Computed values

Task: estimate the r2SCAN+rVV10 result for RbHgI$_3$·H$_2$O in Cc.
Answer: electric field gradient V$_{zz}$ at Rb -4.76 ×10²¹ V/m², quadrupole asymmetry parameter for rubidium 0.73, size of the Rb NMR quadrupolar coupling C$_Q$ 15.4 MHz, highest Rb NQR frequency 8.35 MHz, electric field gradient V$_{zz}$ at O -15.4 ×10²¹ V/m² and quadrupole asymmetry parameter for oxygen 0.79